First-principles data

Compound; System; Method; Remark; C_Q(⁷¹Ga) [MHz]
low-density amorphous structure of InGaZnO4 at 5.24 grams per cubic centimetre; Ga atom (bonded to 4 O at 1.82 to 1.90 Å), undefected host, quenched structure no. 1; LAK on r2SCAN geometries; "such values missed their lab check; a learned potential made the glass; the sign means little, as η is near 1"; -10.9